rhombohedral GaInSc2O6 in R3, No. 146 by vdW-DF-cx → orientationally averaged effective hole mass (harmonic average) 2.865 mₑ
SnSi7C8 in P3m1, +2.25% shear strain between [11-20] and [0001] by DFT (PBE) → orientationally averaged effective hole mass (harmonic average) 0.693 mₑ, strain-induced change in total energy 2.343 meV/atom, shear stress 2.983 GPa